Crystal	Symmetry	System	Functional	Remark	Result
Ag	Fm-3m	free-standing 0.48 nm diameter [110] nanowire, 3 atoms per repeat, 300 K, current along the wire	PBEsol + non-self-consistent spin-orbit coupling on rescaled r²SCAN geometries	not checked against measurements	ballistic conductance for a Fermi level shift of -0.2 eV 2.93 G₀; ballistic conductance for a Fermi level shift of -0.1 eV 2.99 G₀; ballistic conductance for a Fermi level shift of +0.1 eV 3.00 G₀; ballistic conductance for a Fermi level shift of +0.2 eV 3.00 G₀
MoO2Cl2 adsorbed on Si-terminated Mo3Si(110)	-	-	RPBE//rev-vdW-DF2	the same calculation in rev-vdW-DF2 missed its lab check on binding energies	free energy of adsorption with harmonic vibrational contributions at 200 °C and 10 Pa 0.49 eV; free energy of adsorption with harmonic vibrational contributions at 300 °C and 10 Pa 0.78 eV; free energy of adsorption with harmonic vibrational contributions at 400 °C and 10 Pa 1.07 eV
Al(111) (clean surface)	-	Cl atom (in Cl2MoO2; bonded to Mo) of reacted MoO2Cl2 (split into ClMo (on Al), 2 × O (on Al) and Cl (on Al)), coverage 0.91 per nm²	PBEsol ΔSCF on r²SCAN+rVV10 geometries	not checked against measurements; other products may be lower	ΔEB(Cl 2p3/2) relative to Mo-bonded Cl in MoO2Cl2 gas with the surface's pre-adsorption work function added -4.17 eV
isolated system of two neutral hydrogen atoms	-	lowest electronic state found, head-on collision, by centre-of-mass energy	scalar-relativistic LDA	not checked against measurements	apsis of the collision at 1 eV 0.3949 Å; apsis of the collision at 3 eV 0.3615 Å; apsis of the collision at 10 eV 0.2878 Å; apsis of the collision at 30 eV 0.1935 Å; apsis of the collision at 100 eV 0.0968 Å
bare monoclinic HfO2(-111)	-	ordered monolayer of the carboxylic acid C5H10O2 (R-COOH → RCOO* + H*, R = butyl, H* on a surface anion), 2.29 molecules per nm², 1 per cell	rev-vdW-DF2	not checked against measurements	energy of reaction per attached molecule starting from the unfunctionalised substrate and the gas (negative if downhill) -2.91 eV; SAM formation energy per area vs the unfunctionalized surface and gas-phase precursor (favorable when negative) -6.7 eV/nm²
H-terminated Si(001)-(2×1) with nonrebonded SB steps	-	reaction SiHCl3(g) + H* → SiHCl2* + HCl(g) (exchange with a surface group; the two bonds swap partners) at a surface Si atom at a step's edge, 4.73 nm² cell	RPBE//r²SCAN+rVV10	not checked against measurements	Ea from the adsorbed state 2.80 eV; energy of the transition state above the separated reactants 3.03 eV; reverse barrier from the adsorbed products 1.59 eV; ΔE‡_overall, largest rise from any state to a subsequent one, desorption step included 3.03 eV
OH-covered Cu2O(100) (5.6 bridging OH per nm²), a model for native Cu oxide	-	reaction Ru(C6H6)(chd) → C12H13Ru* + H* (by C-H scission, and then H2O leaves to the gas, taking the surface's OH with it; Ru(C6H6)(chd) = (benzene)(1,3-cyclohexadiene)ruthenium), 1.43 nm² cell, gas at 10 Pa	transition-state theory on rev-vdW-DF2//r²SCAN+rVV10	this method missed its lab check on sticking probabilities; a lower path may exist; an upper limit	log10(net TOF / s⁻¹) at 150 °C, without competing reactions -8.8; log10(net TOF / s⁻¹) at 250 °C, without competing reactions -7.2; log10(net TOF / s⁻¹) at 350 °C, without competing reactions -6.1; log10(net TOF / s⁻¹) at 450 °C, without competing reactions -5.3
3R-molybdenum disulfide	R3m, no. 160	Ti interstitial (Ti_i)	r²SCAN+rVV10 with HSE06 band edges	a lower state may be missing	most positive thermodynamically stable charge state 2 e
α-cristobalite SiO2(101) with 4.9 single silanols per nm²	-	C atom (in C2H7O3Si; bonded to 3 H and O; one of 2 alike) of the adsorbed product of the step O-Si(nPr)(OMe)2* + H2O → O-Si(OH)(OMe)2* + C3H8 (earlier: Si(nPr)(OMe)3 binds at O-H and loses OMe as MeOH), coverage 0.61 per nm²	HSE06 ΔSCF on r²SCAN+rVV10 geometries	its lab check passed, but had no case like this; the product may have lower forms	BE(C 1s) relative to E_vac of the surface prior to adsorption (single-line experimental calibration) 292.15 eV
aqueous [MoCl3(OH)2(H2O)]⁻ ion	-	octahedral, triplet	B3LYP-D4/C-PCM with 12 explicit outer waters	-	mean bond length ⟨Mo–Cl⟩ 2.456 Å; Mo–O(H) bond length (avg.) 1.922 Å; mean Mo–O(water) bond distance 2.211 Å; number of solute–H···OH₂ hydrogen bonds to the outer waters 3; nHB accepted from outer-shell waters 7
dissociation of adsorbed AlHCl2 into adsorbed AlCl2 and an adsorbed H atom on Al-terminated γ-TiAl(110)	-	-	harmonic transition-state theory on r²SCAN+rVV10//rev-vdW-DF2	the same calculation in rev-vdW-DF2 missed its lab check on barriers; the slab's lower magnetic state isn't used	log₁₀ of the forward rate constant kf (s⁻¹) at 200 °C 12.0; log₁₀ of the forward rate constant kf (s⁻¹) at 300 °C 12.3; log₁₀ of the forward rate constant kf (s⁻¹) at 400 °C 12.4; log10 of the reverse rate coefficient in s⁻¹ per surface site at 300 °C, for unit coverages of the reacting species 7.7; common logarithm of the reaction probability per molecule striking the surface from the gas at 300 °C 0.0
gas-phase dipolar dissociation e⁻ + W(CF3)Cl5 → WCl5⁻ + CF3⁺ + e⁻	-	-	r²SCAN-D4//ωB97X-D3(BJ)	not checked against measurements	thermochemical threshold at 0 K 7.00 eV
Mo(110) (clean surface)	-	surface Mo atom (bonded to 10 Mo, and to Mo of the adsorbate; level with the adsorbate-free surface's top heavy atom; one of 2 alike) beside reacted MoCl5 (split into ClMo (on Mo) and 4 × Cl (on Mo)), coverage 0.89 per nm²	RPBE ΔSCF on r²SCAN+rVV10 geometries	its lab check passed, but had no case like this; other products may be lower	EB(Mo 3d5/2) (EF = 0, calibrated to one experimental line) 227.51 eV; Mo 3d5/2 binding energy shift relative to the substrate peak -0.39 eV
isolated Al2O3(100) slab of 6 cation layers built from the θ phase (C2/m)	-	indexed on a 11.8 × 2.9 × 5.6 Å cell, 2×1 cell, with 2 NH3 taken up on each face per 33 Å² cell	r²SCAN+rVV10	not checked against measurements; some molecules are loosely bound and turn easily; sensitive to the arrangement of H	absolute difference in E_vac between the top and bottom surfaces 0.00 eV; ionisation potential shift relative to the clean slab (measured from the bulk valence band maximum, averaged over the two faces) -2.06 eV
free pair of neutral magnesium and titanium atoms	-	lowest electronic state found, relative to the separate atoms	scalar-relativistic r²SCAN	not checked against measurements; r2SCAN's free Ti atom has a configuration that isn't the lowest in CCSD(T)	interaction energy at a separation of 2.4 Å -0.055 eV; interaction energy at a separation of 2.6 Å -0.406 eV
adlayer of atomic F on Ru/Si-terminated CsCl-type RuSi(110)	-	0.97 nm² cell	optB88-vdW//rev-vdW-DF2	not checked against measurements; the surface itself rearranges; may be far too high, as forms that rebuild the surface were set aside	average formation energy per adsorbate with respect to F2 gas, 16.5 adsorbates/nm² -3.39 eV
Ti4P3	I-43d	r2SCAN structure	DFT (r2SCAN)	-	G/A (ballistic) across (001) 0.461 ×10¹⁵ S/m²; G/A (ballistic) across (110) 0.450 ×10¹⁵ S/m²; G/A (ballistic) across (111) 0.466 ×10¹⁵ S/m²
the aqueous conversion of [Ta(O2)2(OH)(H2O)3] (distorted dodecahedral, singlet, ligand bound by 4 O) to [Ta(O2)2(OH)(H2O)2] (pentagonal bipyramidal, singlet, ligand bound by 4 O)	-	balanced by liquid water; ligand, in any protonation state: peroxide	r²SCAN-D4/SMD//B3LYP-D4 with no outer waters	not checked against measurements	ΔG⦵ at 25 °C -0.6 kJ mol⁻¹
dissociative electron attachment to gas-phase TeOCl yielding TeO⁻ + Cl	-	-	CCSD(T)//ωB97X-D3(BJ)	not checked against measurements	thermochemical threshold at 0 K 0.82 eV
zinc-blende InAs	F-43m	interstitial Cl	hybrid DFT (HSE06)	-	minimum Cl–As interatomic distance in charge state +1 2.46 Å
a-In–Ga–Zn–O with cation ratio In:Ga:Zn = 3:1:2	-	O atom (bonded to 1 In, 1 Ga and 1 Zn; 3.71 Å from the defect) at interstitial H (charge +1; as a hydroxyl; nearest metals Zn at 2.5 Å, In at 2.7 Å, Ga at 2.8 Å, Ga at 3.0 Å and In at 3.1 Å)	HSE06 on r²SCAN geometries	such values missed their lab check; a learned potential made the glass; the structure isn't a minimum in HSE06	¹⁷O quadrupole coupling C_Q (eQV_zz/h) 5.77 MHz
thermal ALD of rhodium on Rh(111) with [RhCl(CO)2]2 as the precursor and H2O as the co-reactant	-	doses: 10 Pa for 2 s then 100 Pa for 10 s, with 5 s purges	a mean-field microkinetic model on r²SCAN+rVV10//rev-vdW-DF2 (worse than guessing on published processes)	this model missed its lab check; the model has no sink for the precursor's carbon, so any that stays limits growth; the slab's lower magnetic state isn't used; no growth of Rh; that may be false, as this functional puts deposition too far uphill; not yet steady	net number of Rh atoms deposited per unit area per cycle at 100 °C 0.00 atoms/nm²
S replacing Si at the coincidence heterointerface of the tetragonal polymorph of MoSi2, (110) face, and the Ti-terminated (111) face of TiN	-	one solute atom per 0.71 nm², matched at 4:9 surface cells, rotated by 0.1°, TiN strained by 0.9% and 0.6%	DFT-PBEsol	the same calculation in r2SCAN missed its lab check; an idealized interface, with no sites tried inside the TiN; the conductor would break within itself first	Rice-Wang ΔW_sep per solute, solute retained on the cleaved MoSi2 surface (< 0 embrittling) -0.71 eV
breaking of the Ge-H bond by aqueous OH⁻ in germanium modeled as the cluster GeH2(GeH3)-H	-	3 further explicit waters, etchant at 1 mol/L, direct path with no adduct	ωB97M-V/SMD//B3LYP-D4	this method missed its lab check; no saddle was found, so a constrained structure stands in for it	electronic energy of the first transition state relative to the separated reactants (Ge-O forms, Ge-H breaks and H transfer) 71.0 kJ/mol
beta-silicon nitride	-	substitutional Se impurity at the N site (SeN), on the N site with 3 Si neighbours at a mean 1.73 Å, net spin 0 μB at charge +1 and 1 μB at charge 0, in a metastable form at charge +1	DFT (r2SCAN)	one charge is never the lowest (negative U); such values missed their lab check	E_rel (q = +1, from the q = 0 geometry) 2.46 eV
a shorted capacitor of wurtzite Al0.67Sc0.33N (0001) between Zr-ended ZrN(111) electrodes	-	8 cation planes thick, ordered alloy with zigzag chains of the rarer cation, rock-salt ZrN strained to fit the film, abrupt single-domain model	PBEsol on r²SCAN+rVV10 geometries	not checked against measurements; a band edge may be pinned at the Fermi level	electric field across the film thickness (negative when opposing the polarisation) -2.3 MV/cm
gas-phase DEA reaction SiH2BrI + e⁻ → SiH2Br + I⁻	-	-	CCSD(T)//ωB97X-D3(BJ)	not checked against measurements	thermochemical threshold at 0 K 0.14 eV
zirconium at the coincidence interface joining Cu(111) to bcc Ta(110)	-	one solute atom per 0.78 nm², matched at 14:10 surface cells, rotated by 10.2°, Ta strained by 3.1% and -2.7%	RPBE	the same calculation in r2SCAN missed its lab check; an idealized interface, with no sites tried inside the Ta; the conductor would break within itself first	Rice-Wang ΔW_sep per solute, solute retained on the cleaved Ta surface (< 0 embrittling) 0.81 eV
(110)-oriented Si with a HfO2/SiO2 stack on top	-	Si dangling bond (backed by three Si, a centre of the Pb family) near the interface, 0.9 Å into the Si from interface 1, the upper (110) face of Si against SiO2	HISS	one site in one model; shallow levels aren't counted	stable charge state q for EF = EV (Si) 1 e; stable defect charge at the n-type limit of the Si gap (EF = E_CBM) 0.00 e
zinc-blende GeSi	-	P interstitial (P_i), ordered model, charge +1, no free-carrier scattering	HSE06 (partly with r²SCAN force constants) + T-matrix and Boltzmann transport	the same calculation in r2SCAN missed its lab check on dopants that give free carriers; from a small supercell, whose images affect the defect strongly; the real, disordered material conducts heat much less well; rough, as an atom is too loosely held to be harmonic	number density of defects degrading the 300 K lattice thermal conductivity by 10% 5.2e+18 per cm³; number density of defects degrading the 300 K lattice thermal conductivity by 50% 7.6e+19 per cm³
4-atom Ag cluster on Ru(0001), with a full layer of H in fcc hollows	-	lowest form found, unreacted with the surface	DFT-PBEsol	the same calculation in r2SCAN+rVV10 missed its lab check	cluster binding energy per atom vs. separated adatoms on the surface (positive = bound) 0.40 eV; E_(N−1) + E1 − EN (adsorbed clusters and isolated adatom) 0.64 eV; E_f/atom, referenced to the bulk metal 0.72 eV; cohesive energy per atom of the adsorbed cluster, including its bonding to the surface, vs. free atoms (positive = bound) 2.37 eV; E_2 + E_2 − EN (adsorbed clusters, N the total number of atoms) 1.09 eV
the reaction TaNI* → TaI* + N* on N-terminated ε-TaN(10-11)	-	-	RPBE//rev-vdW-DF2	this method puts whole depositions too far uphill	reaction energy E_rxn, non-interacting separate adsorbates 0.86 eV